DFT results

Within r²SCAN, a phosphorus-for-nitrogen substitution in β-silicon nitride (at the N site with 3 Si neighbors (average distance 1.73 Å), spin moment 0 μB in the +2 charge state and 1 μB in the +1 charge state) (remark: one charge is never the lowest (negative U); such values missed their lab check) is found to have a FWHM at 0 K of the luminescence from electron capture by a centre of charge +2 of 0.62 eV.
Within HISS, Hg on Zr's site in monoclinic ZrO2 (P21/c) (net spin 0 μB at charge +2 and 1 μB at charge +1) (remark: such values missed their lab check) is found to have a FWHM at 0 K of the luminescence from electron capture by a centre of charge +2 of 0.58 eV.
Within HISS, a vacancy–boron defect pair (V_{Si}–B_{Si}) in 4H-silicon carbide (#186) (both defect sites at hexagonal (h) Si positions, net magnetization 3 μB in charge state -2 and 2 μB in charge state -3, with charge state -3 in a metastable structure) (remark: the spin is unsure; the pair isn't bound at some charges; such values missed their lab check) is found to have a spectral width of the emission at T = 0 K (h⁺ capture, initial q = -3) of 0.41 eV.
Within HSE06, a vanadium-for-hafnium substitution in monoclinic hafnium oxide (#14) (overall spin moment 2 μB when the defect charge is -1, 3 μB when it is -2) (remark: the host also self-traps holes; such values missed their lab check) is found to have a spectral width of the emission at T = 0 K (h⁺ capture, initial q = -2) of 0.53 eV.
A technetium-for-gallium substitution in IGZO (#10) (ordered cation arrangement, net magnetization 2 μB (q = +2), 3 μB (q = +1)) was studied in HISS (remark: a lower electronic state was found; such values missed their lab check), where its spectral width of the emission at T = 0 K (h⁺ capture, initial q = +1) equals 0.56 eV.
S on Si's site next to a vacancy of Si in diamond cubic Si (Fd-3m) (net spin 1 μB at charge +1 and 0 μB at charge 0) was studied in r²SCAN (remark: the spin is unsure; a lower electronic state was found; such values missed their lab check), where its spectral width of the emission at T = 0 K (h⁺ capture, initial q = 0) equals 0.08 eV.
Within HISS, a chromium-for-aluminum substitution in alpha-alumina (overall spin moment 1 μB when the defect charge is +2, 2 μB when it is +1) (remark: such values missed their lab check) is found to have a FWHM at 0 K of the luminescence from electron capture by a centre of charge +2 of 0.79 eV.
Within HISS, a phosphorus-for-nitrogen substitution in wurtzite gallium nitride (#186) (overall spin moment 1 μB when the defect charge is +1, 0 μB when it is 0) (remark: such values missed their lab check) is found to have a FWHM at 0 K of the luminescence from electron capture by a centre of charge +1 of 0.43 eV.
A vacancy–tin defect pair (V_{O}–Sn_{Si}) in alpha-quartz silica (overall spin moment 1 μB when the defect charge is -1, 0 μB when it is -2) was studied in HSE06 (remark: the same atoms are lower as another defect; such values missed their lab check), where its spectral width of the emission at T = 0 K (h⁺ capture, initial q = -2) equals 0.58 eV.
Mo on C's site in C (Fd-3m) (net spin 1 μB at charge +1 and 2 μB at charge 0) was studied in DD-r2SCAN (remark: such values missed their lab check), where its FWHM at 0 K of the luminescence from electron capture by a centre of charge +1 equals 0.25 eV and its spectral width of the emission at T = 0 K (h⁺ capture, initial q = 0) equals 0.14 eV.